DFT results

1. gas-phase silylation reaction Ta(CH3O)5 + Si2H6 → Ta(CH3O)4(SiH3) + SiH3OCH3: ωB97X-D3(BJ) first reactant's reacting Ta–O bond length 1.92 Å, Mayer bond order of the reacting Ta-O bond in the first reactant 1.05, Ta Hirshfeld charge (first reactant) 0.87 e, second-reactant Si-Si bond length for the bond that reacts 2.33 Å, Si–Si Mayer BO (reacting bond of reactant 2) 0.95, Si Hirshfeld charge (reaction site, second reactant) 0.2 e
2. fourth first-order saddle point for rupture of the Ta-O bond of the TaO(OH)2-OTaO(OH)2 cluster (a model of Ta2O5) by H3PO4 in aqueous solution, 6 further explicit waters, etchant at 1 mol/L, a path on which the metal first binds the new group; at this point: Ta-O breaks: B3LYP-D4/C-PCM Ta–O distance to the leaving group 2.884 Å, absolute value of the imaginary frequency 47 cm^-1
3. TS3, Ta-O scission of TaO(OH)2-OTaO(OH)2 (Ta2O5 cluster) by HF2⁻ + NH4⁺, aqueous, 3 further explicit waters, etchant at 1 mol/L, its parts already together, a path on which the metal first binds the new group; at this point: 2 H transfers: B3LYP-D4/C-PCM Ta–O distance to the leaving group 1.997 Å, absolute value of the imaginary frequency 750 cm^-1
4. first intermediate species in the splitting of the Ta–O linkage of TaO(OH)2–OTaO(OH)2 (a molecular cluster model of Ta2O5) by H3PO4 attack in water, 1 further explicit water, etchant at 1 mol/L, a path on which the metal first binds the new group; at this point: with the bond whole and a new group other than water on the metal: B3LYP-D4/C-PCM Ta–O distance to the leaving group 1.997 Å